Relaxed structures from a DFT study of Mo on In's site next to interstitial O in In2O3 (Ia-3)

They can include metastable forms and reference structures, such as a clean host or a free molecule. Learned potentials proposed many of the starting structures, and made any amorphous part.

A periodic cell (In63MoO97, charge +3), relaxed in HSE06:
161
Lattice="-10.1395 0 10.1395 -10.1395 0 -10.1395 0 -10.1395 -10.1395" pbc="T T T"
O -8.956 -9.029 -16.768
O -11.729 -8.944 -16.319
In -10.139 -7.616 -15.54
In -7.606 -9.807 -15.207
O -13.723 -8.95 -14.083
O -9.02 -8.579 -14.005
O -11.267 -6.646 -14.01
O -6.252 -9.029 -13.645
In -9.798 -10.136 -12.669
In -12.681 -7.605 -12.658
In -7.601 -7.607 -12.685
In -10.496 -5.072 -12.663
O -11.348 -9.024 -11.699
O -8.939 -6.157 -11.727
O -14.131 -8.587 -11.353
O -3.946 -8.575 -11.341
O -6.19 -6.641 -11.339
O -11.25 -3.502 -11.331
O -8.573 -8.926 -11.238
O -11.708 -6.268 -11.245
In -10.147 -7.602 -10.492
In -12.676 -9.795 -10.139
In -2.524 -9.795 -10.146
In -7.617 -5.411 -10.15
In -12.68 -4.726 -10.133
In -15.208 -7.601 -9.789
In -5.042 -7.576 -9.825
In -10.146 -2.53 -9.795
O -16.776 -8.93 -9.032
O -6.619 -8.937 -8.981
O -1.108 -8.576 -8.952
O -9.039 -6.627 -8.951
O -13.647 -6.263 -9.025
O -3.501 -6.259 -9.021
O -8.58 -3.871 -9.035
O -11.716 -1.191 -9.018
O -11.22 -8.588 -8.921
O -14.114 -3.489 -8.929
O -13.998 -9.021 -8.573
O -3.855 -9.004 -8.589
O -16.411 -6.159 -8.56
O -6.251 -6.17 -8.595
O -11.349 -3.949 -8.574
O -8.95 -1.109 -8.602
In -5.345 -10.135 -7.7
In -7.591 -7.519 -7.67
In -15.555 -10.135 -7.602
In -17.746 -7.609 -7.594
In -12.661 -7.602 -7.614
In -2.514 -7.594 -7.617
In -14.869 -5.065 -7.604
In -4.727 -5.053 -7.608
In -9.811 -5.044 -7.61
In -12.683 -2.534 -7.608
In -7.603 -2.53 -7.613
In -10.485 -0.002 -7.601
O -8.701 -9.082 -6.552
O -11.328 -6.187 -6.634
O -1.204 -6.192 -6.627
O -6.274 -3.962 -6.632
O -16.409 -3.842 -6.614
O -14.112 -1.128 -6.609
O -16.329 -8.577 -6.267
O -3.985 -6.659 -6.286
O -14.081 -6.642 -6.271
O -9.033 -3.506 -6.269
O -11.295 -1.564 -6.263
O -11.578 -8.963 -6.181
O -6.265 -8.582 -6.201
O -18.718 -6.264 -6.183
O -8.571 -6.289 -6.193
O -13.64 -3.89 -6.186
O -3.512 -3.886 -6.184
O -6.642 -1.202 -6.188
In -10.142 -7.559 -5.403
In -5.07 -2.53 -5.404
In -15.145 -2.6 -5.35
Mo -7.512 -9.695 -5.189
In -12.666 -5.423 -5.069
In -2.555 -5.44 -5.08
In -17.756 -4.728 -5.068
In -7.606 -4.711 -5.069
In -12.678 -0.333 -5.061
In -15.206 -7.616 -4.738
In -5.032 -7.54 -4.712
In -10.142 -2.529 -4.729
O -13.616 -8.948 -3.97
O -8.902 -8.66 -4.011
O -16.77 -6.254 -3.96
O -6.638 -6.292 -3.956
O -11.702 -3.883 -3.964
O -11.217 -6.655 -3.856
O -1.631 -3.924 -3.925
O -16.339 -3.514 -3.854
O -6.18 -3.509 -3.863
O -14.076 -1.572 -3.868
O -3.922 -1.566 -3.864
O -8.575 -1.199 -3.937
O -6.377 -9.097 -3.741
O -14.001 -6.195 -3.518
O -3.878 -6.177 -3.49
O -8.937 -3.957 -3.504
O -19.12 -3.84 -3.531
O -11.338 -1.106 -3.505
In -9.833 -10.131 -2.476
In -12.681 -7.598 -2.537
In -7.627 -7.565 -2.534
In -15.525 -5.098 -2.53
In -10.482 -5.056 -2.535
In -5.41 -5.05 -2.519
In -12.653 -2.541 -2.53
In -7.609 -2.531 -2.52
In -2.537 -2.529 -2.503
In -14.851 -0.034 -2.53
In -4.727 -0.003 -2.533
In -17.718 -2.642 -2.429
O -11.335 -9.011 -1.57
O -8.952 -6.19 -1.576
O -14.008 -3.954 -1.574
O -16.407 -1.098 -1.597
O -3.876 -3.95 -1.544
O -6.262 -1.111 -1.514
O -8.565 -8.94 -1.175
O -6.189 -6.653 -1.211
O -11.251 -3.508 -1.204
O -19.151 -1.57 -1.233
O -9.025 -1.549 -1.163
O -11.707 -6.265 -1.122
O -16.73 -3.896 -1.073
O -6.636 -3.873 -1.099
O -13.635 -1.199 -1.115
O -3.508 -1.189 -1.101
In -10.151 -7.585 -0.339
In -15.184 -2.522 -0.335
In -5.078 -2.535 -0.327
In -7.601 -5.421 -0.003
In -12.675 -4.731 -0.008
In -17.733 -0.329 -0.001
In -7.623 -0.325 0.012
In -10.165 -2.54 0.332
O -8.602 -3.883 1.081
O -11.709 -1.201 1.101
O -9.016 -6.644 1.185
O -14.105 -3.51 1.188
O -16.325 -1.554 1.178
O -6.219 -1.562 1.28
O -11.348 -3.961 1.559
O -8.942 -1.098 1.625
In -9.821 -5.107 2.505
In -7.66 -2.599 2.487
In -12.72 -2.539 2.507
In -10.51 -0.042 2.531
O -14.025 -1.103 3.512
O -9.047 -3.547 3.841
O -11.33 -1.596 3.845
O -6.677 -0.973 4.213
In -12.664 -0.345 5.073
O -8.939 -0.936 5.196
In -10.316 -2.695 5.31
O -8.118 -0.911 6.346
O -11.242 -1.169 6.632

A periodic cell (In63MoO97, charge +1), relaxed in HSE06:
161
Lattice="-10.1395 0 10.1395 -10.1395 0 -10.1395 0 -10.1395 -10.1395" pbc="T T T"
O -8.956 -9.023 -16.774
O -11.714 -8.951 -16.332
In -10.15 -7.611 -15.549
In -7.615 -9.795 -15.203
O -13.635 -8.953 -14.088
O -9.026 -8.571 -14.009
O -11.257 -6.633 -14.016
O -6.256 -9.024 -13.639
In -14.878 -10.136 -12.675
In -9.796 -10.134 -12.665
In -12.675 -7.608 -12.668
In -7.606 -7.602 -12.68
In -10.482 -5.05 -12.687
O -11.327 -9.018 -11.697
O -8.939 -6.149 -11.74
O -14.09 -8.578 -11.328
O -3.941 -8.578 -11.337
O -6.188 -6.642 -11.334
O -11.698 -6.258 -11.257
O -11.249 -3.497 -11.341
O -8.566 -8.923 -11.241
In -10.147 -7.6 -10.477
In -12.659 -9.8 -10.128
In -2.528 -9.797 -10.146
In -7.618 -5.405 -10.15
In -12.678 -4.729 -10.144
In -15.201 -7.603 -9.793
In -5.06 -7.604 -9.812
In -10.144 -2.528 -9.798
O -16.782 -8.93 -9.029
O -6.62 -8.933 -8.995
O -1.119 -8.575 -8.963
O -9.03 -6.61 -8.961
O -13.64 -6.263 -9.021
O -3.512 -6.277 -9.021
O -8.578 -3.861 -9.032
O -11.715 -1.193 -9.023
O -11.225 -8.599 -8.919
O -14.105 -3.498 -8.941
O -14.012 -9.026 -8.566
O -3.878 -9.031 -8.571
O -16.41 -6.169 -8.564
O -6.264 -6.182 -8.583
O -11.346 -3.945 -8.582
O -8.955 -1.101 -8.592
In -15.576 -10.13 -7.6
In -5.404 -10.125 -7.613
In -17.75 -7.602 -7.599
In -12.661 -7.623 -7.612
In -2.541 -7.616 -7.609
In -7.59 -7.533 -7.62
In -14.867 -5.071 -7.605
In -4.749 -5.086 -7.591
In -9.805 -5.038 -7.611
In -12.685 -2.53 -7.608
In -7.615 -2.522 -7.601
In -10.489 0.001 -7.605
O -8.855 -8.913 -6.65
O -11.339 -6.182 -6.648
O -1.23 -6.196 -6.634
O -6.286 -3.953 -6.635
O -16.406 -3.888 -6.625
O -14.067 -1.124 -6.619
O -16.337 -8.567 -6.261
O -4.035 -6.717 -6.277
O -14.086 -6.645 -6.267
O -9.044 -3.475 -6.266
O -11.284 -1.564 -6.263
O -11.649 -8.975 -6.177
O -18.728 -6.269 -6.184
O -8.58 -6.212 -6.198
O -13.643 -3.887 -6.189
O -3.548 -3.925 -6.184
O -6.667 -1.192 -6.172
O -6.404 -8.727 -6.148
In -10.135 -7.556 -5.442
In -15.166 -2.568 -5.372
In -5.085 -2.533 -5.412
Mo -7.823 -9.996 -5.208
In -2.578 -5.452 -5.068
In -12.67 -5.422 -5.072
In -17.755 -4.722 -5.073
In -7.612 -4.697 -5.061
In -12.675 -0.342 -5.059
In -15.21 -7.611 -4.732
In -5.106 -7.64 -4.709
In -10.146 -2.524 -4.72
O -13.634 -8.957 -3.965
O -8.927 -8.657 -4.044
O -16.778 -6.253 -3.959
O -6.646 -6.248 -3.96
O -11.706 -3.887 -3.96
O -1.604 -3.908 -3.955
O -11.226 -6.656 -3.876
O -16.324 -3.517 -3.865
O -6.183 -3.483 -3.861
O -14.085 -1.574 -3.861
O -3.92 -1.571 -3.869
O -8.575 -1.188 -3.934
O -6.254 -9.019 -3.554
O -14.006 -6.2 -3.51
O -3.89 -6.203 -3.505
O -8.945 -3.941 -3.496
O -19.102 -3.804 -3.546
O -11.33 -1.116 -3.5
In -7.565 -7.63 -2.565
In -12.666 -7.617 -2.549
In -15.535 -5.088 -2.528
In -10.473 -5.073 -2.541
In -5.411 -5.063 -2.537
In -17.686 -2.561 -2.466
In -12.663 -2.537 -2.526
In -7.608 -2.524 -2.518
In -2.517 -2.533 -2.532
In -4.724 -0.005 -2.533
O -11.322 -9.038 -1.59
O -8.935 -6.222 -1.604
O -14.006 -3.963 -1.568
O -3.873 -3.95 -1.563
O -16.358 -1.121 -1.502
O -6.256 -1.106 -1.523
O -8.563 -8.948 -1.155
O -6.177 -6.639 -1.197
O -11.248 -3.52 -1.206
O -19.149 -1.579 -1.207
O -9.024 -1.551 -1.179
O -11.701 -6.281 -1.13
O -16.746 -3.892 -1.096
O -6.633 -3.87 -1.107
O -13.618 -1.197 -1.111
O -3.492 -1.196 -1.12
In -10.136 -7.609 -0.361
In -15.185 -2.523 -0.328
In -5.072 -2.533 -0.332
In -7.604 -5.429 -0.021
In -12.677 -4.754 -0.015
In -17.731 -0.34 0.006
In -7.614 -0.325 0.016
In -10.161 -2.541 0.333
O -8.596 -3.893 1.081
O -11.7 -1.209 1.12
O -9.024 -6.65 1.177
O -14.125 -3.541 1.184
O -16.329 -1.566 1.213
O -6.199 -1.561 1.262
O -11.358 -3.981 1.542
O -8.938 -1.119 1.571
In -9.83 -5.11 2.499
In -12.759 -2.563 2.486
In -7.645 -2.579 2.5
In -10.471 -0.073 2.603
O -14.082 -1.123 3.501
O -9.043 -3.568 3.827
O -11.471 -1.672 3.849
O -6.646 -1.105 4.114
O -9.165 -0.871 4.411
In -12.694 -0.357 5.051
In -10.257 -2.616 5.285
O -7.981 -0.809 6.484
O -11.199 -1.151 6.595
In -9.77 -0.005 7.636

A periodic cell (In63MoO97, net moment 1 μB), relaxed in HSE06:
161
Lattice="-10.1395 0 10.1395 -10.1395 0 -10.1395 0 -10.1395 -10.1395" pbc="T T T"
In -10.49 -10.136 -17.739
O -8.955 -9.016 -16.772
O -11.714 -8.946 -16.325
In -10.149 -7.604 -15.552
In -7.615 -9.789 -15.203
O -13.656 -8.951 -14.094
O -9.027 -8.568 -14.012
O -11.262 -6.636 -14.019
O -6.257 -9.024 -13.638
In -9.796 -10.132 -12.666
In -12.683 -7.607 -12.674
In -7.606 -7.6 -12.679
In -10.481 -5.045 -12.696
O -11.332 -9.016 -11.706
O -8.943 -6.155 -11.742
O -14.099 -8.582 -11.338
O -3.935 -8.578 -11.341
O -6.184 -6.637 -11.338
O -11.704 -6.257 -11.265
O -11.252 -3.5 -11.336
O -8.57 -8.926 -11.248
In -10.15 -7.597 -10.479
In -7.617 -5.396 -10.158
In -12.654 -9.801 -10.126
In -2.527 -9.798 -10.145
In -12.677 -4.728 -10.146
In -15.204 -7.606 -9.797
In -5.059 -7.608 -9.814
In -10.145 -2.528 -9.787
O -16.783 -8.934 -9.021
O -6.615 -8.929 -9.02
O -1.118 -8.573 -8.958
O -9.032 -6.592 -8.976
O -13.643 -6.264 -9.024
O -3.509 -6.275 -9.026
O -8.573 -3.857 -9.026
O -11.713 -1.191 -9.02
O -11.236 -8.591 -8.932
O -14.099 -3.502 -8.945
O -14.017 -9.026 -8.574
O -3.881 -9.033 -8.569
O -16.407 -6.176 -8.572
O -6.261 -6.173 -8.592
O -11.344 -3.943 -8.577
O -8.952 -1.097 -8.565
In -15.575 -10.13 -7.599
In -5.419 -10.135 -7.599
In -17.75 -7.598 -7.601
In -12.662 -7.624 -7.615
In -2.543 -7.615 -7.608
In -7.589 -7.532 -7.638
In -14.87 -5.067 -7.604
In -4.745 -5.083 -7.595
In -9.799 -5.035 -7.611
In -12.685 -2.53 -7.603
In -7.614 -2.519 -7.595
O -8.9 -8.854 -6.716
O -11.343 -6.173 -6.654
O -1.223 -6.191 -6.638
O -6.282 -3.95 -6.636
O -16.408 -3.915 -6.63
O -14.029 -1.117 -6.628
O -16.336 -8.564 -6.26
O -4.021 -6.702 -6.278
O -14.088 -6.644 -6.269
O -9.041 -3.468 -6.262
O -11.271 -1.561 -6.26
O -11.677 -8.968 -6.18
O -6.372 -8.698 -6.178
O -18.724 -6.268 -6.183
O -8.571 -6.192 -6.204
O -13.649 -3.879 -6.185
O -3.55 -3.921 -6.186
O -6.665 -1.189 -6.166
In -10.136 -7.554 -5.46
In -15.199 -2.536 -5.388
In -5.083 -2.533 -5.414
Mo -7.826 -9.912 -5.185
In -12.674 -5.415 -5.076
In -2.565 -5.434 -5.069
In -17.748 -4.72 -5.07
In -7.61 -4.699 -5.063
In -12.68 -0.343 -5.063
In -15.207 -7.61 -4.73
In -5.115 -7.643 -4.729
In -10.144 -2.521 -4.72
O -13.636 -8.96 -3.963
O -8.957 -8.624 -4.024
O -16.776 -6.262 -3.961
O -6.646 -6.26 -3.958
O -11.706 -3.881 -3.959
O -1.582 -3.893 -3.964
O -11.231 -6.646 -3.886
O -16.307 -3.529 -3.865
O -6.185 -3.492 -3.867
O -14.089 -1.572 -3.861
O -3.932 -1.573 -3.871
O -8.576 -1.185 -3.939
O -6.301 -9.064 -3.597
O -14.002 -6.202 -3.508
O -3.893 -6.203 -3.514
O -8.945 -3.942 -3.498
O -19.094 -3.84 -3.536
O -11.332 -1.111 -3.502
In -12.653 -7.624 -2.555
In -7.579 -7.635 -2.567
In -15.532 -5.083 -2.534
In -10.474 -5.073 -2.543
In -5.412 -5.071 -2.538
In -17.685 -2.546 -2.482
In -12.664 -2.534 -2.527
In -7.607 -2.526 -2.523
In -2.512 -2.536 -2.541
In -14.89 0.001 -2.545
In -4.72 -0.006 -2.536
O -11.309 -9.041 -1.586
O -8.935 -6.212 -1.599
O -14.001 -3.963 -1.565
O -3.874 -3.952 -1.569
O -16.348 -1.109 -1.489
O -6.257 -1.11 -1.545
O -6.183 -6.646 -1.203
O -11.242 -3.516 -1.205
O -19.145 -1.587 -1.158
O -9.024 -1.555 -1.192
O -8.554 -8.938 -1.134
O -11.699 -6.281 -1.131
O -16.744 -3.883 -1.1
O -6.633 -3.875 -1.115
O -13.612 -1.196 -1.111
O -3.491 -1.197 -1.122
In -10.132 -7.611 -0.358
In -15.184 -2.521 -0.326
In -5.07 -2.533 -0.337
In -7.607 -5.419 -0.014
In -12.67 -4.75 -0.014
In -17.735 -0.345 0.014
In -7.607 -0.328 0.009
In -10.146 -2.538 0.34
O -8.58 -3.88 1.101
O -11.691 -1.205 1.128
O -9.026 -6.642 1.181
O -14.117 -3.536 1.185
O -16.327 -1.568 1.219
O -6.189 -1.562 1.228
O -11.352 -3.979 1.542
O -8.932 -1.117 1.548
In -9.815 -5.088 2.512
In -12.745 -2.559 2.492
In -7.632 -2.525 2.548
In -10.445 -0.069 2.626
O -14.083 -1.122 3.498
O -9.034 -3.556 3.841
O -11.473 -1.682 3.866
O -6.61 -1.128 4.044
O -9.19 -0.798 4.397
In -12.689 -0.363 5.054
In -10.183 -2.54 5.315
O -8.113 -0.905 6.512
O -11.233 -1.141 6.616
In -9.743 -0.022 7.633

A periodic cell (In63MoO97, charge +3), relaxed in DD-r2SCAN (23.2% exact exchange):
161
Lattice="-10.079 0 10.079 -10.079 0 -10.079 0 -10.079 -10.079" pbc="T T T"
O -8.899 -8.978 -16.669
O -11.659 -8.888 -16.221
In -10.079 -7.571 -15.449
In -7.56 -9.749 -15.117
O -13.639 -8.894 -14.005
O -8.969 -8.528 -13.92
O -11.197 -6.608 -13.926
O -6.217 -8.978 -13.564
In -9.739 -10.076 -12.594
In -12.605 -7.56 -12.584
In -7.556 -7.562 -12.611
In -10.435 -5.042 -12.588
O -8.883 -6.118 -11.659
O -11.281 -8.973 -11.63
O -14.049 -8.535 -11.288
O -3.924 -8.525 -11.276
O -6.15 -6.603 -11.274
O -11.18 -3.481 -11.265
O -8.52 -8.87 -11.168
O -11.639 -6.233 -11.176
In -10.087 -7.557 -10.431
In -12.6 -9.737 -10.079
In -2.508 -9.738 -10.087
In -7.57 -5.379 -10.09
In -12.604 -4.699 -10.072
In -5.012 -7.533 -9.767
In -15.116 -7.554 -9.731
In -10.087 -2.515 -9.737
O -16.677 -8.874 -8.984
O -13.564 -6.228 -8.972
O -3.478 -6.224 -8.972
O -8.528 -3.845 -8.986
O -11.647 -1.187 -8.967
O -6.579 -8.883 -8.929
O -11.149 -8.535 -8.866
O -1.097 -8.526 -8.899
O -8.988 -6.586 -8.897
O -14.031 -3.469 -8.873
O -8.894 -1.1 -8.551
O -13.912 -8.971 -8.523
O -3.829 -8.954 -8.537
O -16.314 -6.12 -8.509
O -6.215 -6.132 -8.545
O -11.282 -3.928 -8.523
In -15.461 -10.074 -7.559
In -12.585 -7.558 -7.568
In -7.546 -7.475 -7.629
In -2.497 -7.549 -7.575
In -14.781 -5.035 -7.557
In -9.752 -5.014 -7.566
In -4.698 -5.023 -7.566
In -12.607 -2.52 -7.561
In -7.556 -2.516 -7.569
In -10.421 -0.003 -7.556
In -17.64 -7.564 -7.55
O -1.198 -6.151 -6.589
O -11.261 -6.147 -6.595
O -6.237 -3.942 -6.595
O -16.31 -3.825 -6.574
O -14.021 -1.119 -6.569
O -8.658 -9.026 -6.519
O -3.966 -6.622 -6.255
O -16.228 -8.526 -6.233
O -6.225 -8.54 -6.167
O -13.998 -6.604 -6.235
O -8.515 -6.255 -6.155
O -8.979 -3.486 -6.235
O -11.222 -1.556 -6.227
O -11.513 -8.907 -6.141
O -18.606 -6.229 -6.144
O -13.557 -3.865 -6.145
O -3.488 -3.861 -6.147
O -6.601 -1.198 -6.15
In -10.081 -7.514 -5.374
In -5.038 -2.516 -5.373
In -15.058 -2.582 -5.318
Mo -7.469 -9.641 -5.16
In -2.54 -5.408 -5.052
In -12.588 -5.389 -5.039
In -17.65 -4.701 -5.038
In -7.559 -4.685 -5.04
In -12.601 -0.331 -5.032
In -15.115 -7.571 -4.711
In -5 -7.496 -4.686
In -10.079 -2.514 -4.702
O -8.847 -8.616 -3.989
O -13.534 -8.893 -3.949
O -6.599 -6.261 -3.938
O -16.669 -6.219 -3.939
O -11.63 -3.858 -3.942
O -1.627 -3.901 -3.902
O -8.522 -1.195 -3.918
O -11.143 -6.618 -3.831
O -16.241 -3.492 -3.829
O -6.14 -3.49 -3.84
O -13.997 -1.562 -3.842
O -3.902 -1.557 -3.841
O -6.336 -9.05 -3.716
O -13.914 -6.155 -3.497
O -3.853 -6.138 -3.471
O -8.88 -3.937 -3.484
O -19.008 -3.821 -3.511
O -11.271 -1.096 -3.484
In -9.774 -10.075 -2.468
In -12.604 -7.554 -2.523
In -7.577 -7.522 -2.518
In -15.43 -5.067 -2.516
In -10.417 -5.026 -2.52
In -5.376 -5.021 -2.504
In -12.576 -2.525 -2.515
In -7.562 -2.516 -2.506
In -2.524 -2.516 -2.488
In -14.764 -0.032 -2.516
In -4.699 -0.004 -2.519
In -17.616 -2.629 -2.413
O -11.267 -8.962 -1.565
O -8.894 -6.152 -1.569
O -13.92 -3.932 -1.567
O -16.314 -1.09 -1.59
O -3.852 -3.93 -1.534
O -6.226 -1.101 -1.508
O -8.513 -8.888 -1.171
O -6.147 -6.613 -1.206
O -11.179 -3.486 -1.198
O -19.042 -1.562 -1.228
O -8.972 -1.54 -1.16
O -11.636 -6.23 -1.113
O -16.628 -3.872 -1.064
O -6.597 -3.848 -1.092
O -13.554 -1.193 -1.107
O -3.487 -1.185 -1.092
In -10.088 -7.542 -0.339
In -15.093 -2.507 -0.335
In -5.048 -2.52 -0.324
In -7.555 -5.386 -0.002
In -12.597 -4.703 -0.01
In -17.628 -0.327 -0.003
In -7.576 -0.323 0.01
In -10.1 -2.524 0.332
O -8.547 -3.856 1.076
O -11.636 -1.194 1.091
O -8.964 -6.606 1.178
O -14.022 -3.489 1.18
O -16.224 -1.545 1.172
O -6.177 -1.555 1.269
O -11.28 -3.939 1.55
O -8.883 -1.087 1.615
In -5.312 0.001 2.426
In -9.76 -5.076 2.489
In -7.611 -2.576 2.481
In -12.643 -2.522 2.489
In -10.444 -0.039 2.518
O -13.938 -1.094 3.489
O -8.994 -3.526 3.817
O -11.257 -1.586 3.817
O -6.644 -0.982 4.164
In -12.588 -0.343 5.041
O -8.893 -0.939 5.158
In -10.258 -2.683 5.276
O -8.064 -0.921 6.304
O -11.179 -1.162 6.59

A periodic cell (In63MoO97, charge +1), relaxed in DD-r2SCAN (23.2% exact exchange):
161
Lattice="-10.079 0 10.079 -10.079 0 -10.079 0 -10.079 -10.079" pbc="T T T"
O -8.898 -8.972 -16.673
O -11.643 -8.894 -16.23
In -10.086 -7.566 -15.455
In -7.567 -9.737 -15.112
O -13.561 -8.898 -14.008
O -8.972 -8.519 -13.923
O -11.186 -6.595 -13.929
O -6.219 -8.974 -13.557
In -9.736 -10.073 -12.588
In -12.599 -7.563 -12.592
In -7.558 -7.557 -12.604
In -10.416 -5.02 -12.612
O -8.882 -6.111 -11.669
O -11.261 -8.966 -11.627
O -14.013 -8.53 -11.267
O -3.916 -8.528 -11.273
O -6.145 -6.603 -11.271
O -11.177 -3.477 -11.274
O -8.513 -8.868 -11.171
O -11.627 -6.224 -11.187
In -10.084 -7.555 -10.413
In -12.58 -9.743 -10.067
In -2.509 -9.74 -10.086
In -7.569 -5.371 -10.091
In -12.6 -4.701 -10.083
In -5.025 -7.557 -9.757
In -15.108 -7.558 -9.736
In -10.081 -2.514 -9.738
O -16.68 -8.875 -8.977
O -13.555 -6.23 -8.97
O -3.485 -6.241 -8.971
O -8.523 -3.836 -8.98
O -11.642 -1.188 -8.971
O -6.576 -8.877 -8.945
O -11.148 -8.55 -8.86
O -1.105 -8.524 -8.907
O -8.976 -6.57 -8.905
O -14.021 -3.478 -8.885
O -13.922 -8.975 -8.516
O -3.848 -8.98 -8.522
O -16.311 -6.13 -8.515
O -6.223 -6.139 -8.537
O -11.278 -3.925 -8.529
O -8.896 -1.092 -8.535
In -15.479 -10.07 -7.555
In -5.364 -10.065 -7.569
In -17.641 -7.557 -7.554
In -12.581 -7.578 -7.566
In -2.521 -7.569 -7.565
In -7.538 -7.483 -7.579
In -14.776 -5.041 -7.559
In -9.744 -5.007 -7.566
In -12.606 -2.516 -7.562
In -7.565 -2.508 -7.555
In -10.422 0 -7.558
In -4.716 -5.054 -7.548
O -8.789 -8.858 -6.607
O -1.22 -6.156 -6.594
O -11.271 -6.141 -6.609
O -16.306 -3.868 -6.585
O -6.247 -3.934 -6.595
O -13.975 -1.115 -6.58
O -16.234 -8.515 -6.225
O -4.008 -6.675 -6.245
O -14.001 -6.607 -6.232
O -8.524 -6.177 -6.159
O -8.988 -3.455 -6.229
O -11.21 -1.555 -6.226
O -11.573 -8.918 -6.134
O -6.352 -8.668 -6.121
O -18.612 -6.233 -6.144
O -13.557 -3.862 -6.149
O -3.523 -3.898 -6.145
O -6.623 -1.188 -6.131
In -10.073 -7.506 -5.409
In -5.051 -2.518 -5.378
In -15.074 -2.553 -5.34
Mo -7.764 -9.92 -5.172
In -12.592 -5.388 -5.041
In -2.558 -5.416 -5.038
In -17.646 -4.695 -5.041
In -7.563 -4.67 -5.03
In -12.597 -0.339 -5.028
In -15.116 -7.566 -4.704
In -5.073 -7.594 -4.687
In -10.081 -2.509 -4.692
O -8.876 -8.598 -4.015
O -13.549 -8.902 -3.944
O -11.154 -6.615 -3.85
O -16.675 -6.219 -3.939
O -6.603 -6.22 -3.94
O -11.633 -3.861 -3.938
O -1.59 -3.881 -3.935
O -8.52 -1.183 -3.912
O -16.221 -3.495 -3.84
O -6.141 -3.466 -3.836
O -14.001 -1.565 -3.836
O -3.899 -1.563 -3.844
O -6.238 -8.992 -3.564
O -13.917 -6.16 -3.489
O -3.864 -6.166 -3.486
O -8.886 -3.921 -3.474
O -18.983 -3.787 -3.521
O -11.262 -1.104 -3.479
In -7.52 -7.586 -2.551
In -12.587 -7.572 -2.534
In -15.438 -5.057 -2.514
In -10.407 -5.042 -2.525
In -5.375 -5.035 -2.521
In -17.579 -2.544 -2.452
In -12.583 -2.521 -2.51
In -7.559 -2.51 -2.502
In -2.499 -2.519 -2.517
In -14.792 0 -2.525
In -4.694 -0.006 -2.519
O -11.252 -8.988 -1.581
O -8.876 -6.181 -1.595
O -13.917 -3.942 -1.56
O -3.845 -3.93 -1.554
O -16.26 -1.109 -1.493
O -6.218 -1.097 -1.515
O -6.137 -6.605 -1.196
O -11.173 -3.498 -1.2
O -19.035 -1.572 -1.193
O -8.97 -1.543 -1.173
O -8.507 -8.893 -1.147
O -11.628 -6.246 -1.12
O -16.641 -3.866 -1.087
O -6.591 -3.847 -1.097
O -13.533 -1.192 -1.103
O -3.469 -1.192 -1.11
In -10.071 -7.565 -0.358
In -15.091 -2.508 -0.326
In -5.039 -2.518 -0.328
In -7.557 -5.395 -0.02
In -12.598 -4.725 -0.015
In -17.624 -0.338 0.008
In -7.565 -0.321 0.016
In -10.095 -2.525 0.333
O -8.539 -3.865 1.075
O -11.626 -1.204 1.112
O -8.969 -6.61 1.172
O -14.04 -3.521 1.178
O -16.225 -1.557 1.208
O -6.155 -1.552 1.257
O -11.289 -3.959 1.535
O -8.877 -1.106 1.563
In -9.767 -5.077 2.486
In -7.596 -2.557 2.494
In -12.679 -2.546 2.471
In -10.402 -0.076 2.595
O -13.992 -1.112 3.48
O -8.986 -3.546 3.804
O -11.396 -1.663 3.825
O -6.597 -1.1 4.094
O -9.104 -0.865 4.385
In -12.614 -0.356 5.023
In -10.183 -2.592 5.257
O -7.957 -0.819 6.451
O -11.138 -1.141 6.557
In -9.709 -0.01 7.591
